Calculated properties

Compound  Case  Theory  Remark  Result
F_O in the TaN(001)/a-SiO$_2$/TaN(001) stack with 4.0 excess O per nm²  N = 8.0×10¹³ cm⁻², a-SiO$_2$ site coordinated to 2 Si, 9.2 Å from the electrode's outermost plane at interface 1  DFT (r2SCAN)  one site in one model; a lone defect's would differ; not checked against measurements  formation energy at the metal gate Fermi level, chemical potentials from F$_2$ and O$_2$ molecules 2.03 eV
interstitial O in a stack of monoclinic HfO2(010) between TiN(001) electrodes with 7.5 more O per nm²  5.5 Å from the electrode's outer plane at interface 1, in the monoclinic HfO2, 9.4×10¹³ per cm²  hybrid DFT (HSE06)  one site in one model; includes a wider rearrangement of the stack; a lone defect's would differ; far spins add noise; only one void was searched; not checked against measurements  defect formation energy at the electrode Fermi level, referenced to O$_2$ molecules -0.54 eV